Formula	Case	Method	Remark	Result
Si(001)-(2×1), bare except at the reaction site	reaction GaCl2* → GaCl* + Cl* (decomposition of an adsorbed fragment; the group's Cl moves to a surface Si atom that is three or more bonds from its site, and its Ga atom bonds to a surface Si atom that is two bonds from its site) at the two atoms of one dimer (Si-GaCl2 and Si-Cl), 2.36 nm² cell	transition-state theory on HSE06-D3(BJ)//r2SCAN+rVV10	r2SCAN+rVV10 missed its lab check on barriers; a lower path may exist; a state with two lone dangling bonds may have a lower, spin-polarized form; the reference surface isn't in its lowest form	common logarithm of the rate constant in s⁻¹ for going from an intermediate over the barrier at 400 °C 12.2; common logarithm of the rate constant in s⁻¹ for going from an intermediate over the barrier at 600 °C 12.2; common logarithm of the rate constant in s⁻¹ for going from an intermediate over the barrier at 800 °C 12.3; common logarithm of the rate constant in s⁻¹ for going from an intermediate over the barrier at 1000 °C 12.3
hydroxylated α-cristobalite SiO2(101) with 4.9 single silanols per nm²	reaction O-Si(nPr)(OMe)2* + H2O + H2O → O-Si(nPr)(OH)(OMe)* + MeOH + H2O (co-reactant's ligand exchange; following O-H* + Si(nPr)(OMe)3 → O-Si(nPr)(OMe)2* + MeOH; the grafted Si is bonded to one O of the surface), 1.63 nm² cell	transition-state theory on rev-vdW-DF2//r2SCAN+rVV10	r2SCAN+rVV10 missed its lab check on barriers	common logarithm of the rate constant in s⁻¹ for the adsorbed reactant to cross the barrier at 100 °C -6.3; common logarithm of the rate constant in s⁻¹ for the adsorbed reactant to cross the barrier at 200 °C -2.6; common logarithm of the rate constant in s⁻¹ for the adsorbed reactant to cross the barrier at 300 °C -0.1; common logarithm of the rate constant in s⁻¹ for the adsorbed reactant to cross the barrier at 400 °C 1.6